Computed values

Within HSEsol, trigonal Cu2Mg2Se2S (space group P3m1, #156) is found to have a volume of 17.6 Å³ per atom.

Within r²SCAN+rVV10, monoclinic K2Nb3Cl9 (space group C2/m, #12) is found to have an energy of formation of -1.83 eV per atom.

Within r2SCAN, WMnFe (space group Imma) is found to have a volume of 12.6 Å³ per atom.

orthorhombic Cs3Pd2O4 (space group Cmcm, #63) was studied in r²SCAN+rVV10 (remark: the magnetic order is undecided), where its net moment equals 0.11 μB per atom.

Within r2SCAN, BaCu2Cd(CN)4 (space group P4/mmm) is found to have a volume of 19.8 Å³ per atom.

Within r²SCAN+rVV10, monoclinic NdMoBO6 (space group P2_1, #4) is found to have a shear modulus of 44 GPa and a Young's modulus of 117 GPa.

orthorhombic Na2CuBe3P3 (space group Imm2, #44) was studied in PBE, where its net moment equals 0.00 μB per atom.

Within r2SCAN, tetragonal PtBe2 (space group I4/mmm, #139) is found to have an energy of formation of -0.33 eV per atom.

tetragonal Na2ScAgBi2 (space group P-4m2, #115) was studied in r²SCAN+rVV10, where its volume equals 28.8 Å³ per atom.

tetragonal LiFeF6 (space group P4_2nm, #102) was studied in r²SCAN+U (remark: the magnetic order is undecided), where its net moment equals 0.38 μB per atom.

Within r²SCAN+U, orthorhombic CoMnVO4 (space group Imma, #74) is found to have a net moment of 0.00 μB per atom.

Within r2SCAN, triclinic Li3Al2(PO4)3 (space group P1, #1) is found to have a theoretical least direct gap of 6.02 eV.

Within PBE, GdAu6Si2 (space group P4/mmm) is found to have a net moment of 0.00 μB per atom.

In experiments on Fe0.5Ni0.5 (alloy, Fm-3m), the saturation moment per atom is 1.56 μB (single crystal, 300 K, disordered, volume magnetization). tetragonal FeNi (space group P4/nmm, #129) was studied in r2SCAN, where its net moment equals 1.78 μB per atom.

hexagonal Ti2Fe2AlC3 (space group P6_3/mmc, #194) was studied in r2SCAN, where its largest atomic moment equals 1.41 μB, its magnetisation equals 0.00 T, its size of the spin polarisation at Fermi level equals 0.0 % and its lead of parallel spins over the best other order equals -106.1 meV per magnetic atom.

Within r2SCAN, monoclinic Si2BON3 (space group P2_1/m, #11) is found to have a volume of 10.5 Å³ per atom.

orthorhombic NaAlH2 (space group Cmcm, #63) was studied in r2SCAN, where its energy of formation equals -0.15 eV per atom.

Within r²SCAN+rVV10, cubic cesium hexafluorovanadate(V) (space group F-43m, #216) is found to have a density of 2.87 g/cm³ and a cohesive energy of 4.47 eV/atom.

hexagonal SmRh2Al3 (space group P6/mmm, #191) was studied in PBE (remark: 4f moments left out), where its net moment equals 0.00 μB per atom.

hexagonal Ta2VFe3 (space group P6_3/mmc, #194) was studied in r2SCAN, where its net moment equals 0.00 μB per atom.

rhombohedral Bi2GaAlO6 (space group R3, #146) was studied in r²SCAN+rVV10, where its volume equals 11.5 Å³ per atom.

Within r²SCANh, hexagonal Mg9B2N8 (space group P6_3/mmc, #194) is found to have a volume of 12.3 Å³ per atom.

Within r2SCAN, TiVH4 (space group I41/amd) is found to have a largest atomic moment of 1.09 μB, a magnetisation of 0.29 T, a size of the spin polarisation at Fermi level of 51 % and a lead of parallel spins over the best other order of 39 meV per magnetic atom.

Within r²SCAN+U, orthoferrite SmFeO3 (space group Pnma) is found to have a largest altermagnetic splitting of 0.09 eV, a mean altermagnetic splitting of 0.012 eV and a lead of the best altermagnetic order over the best other of 30.9 meV per magnetic atom.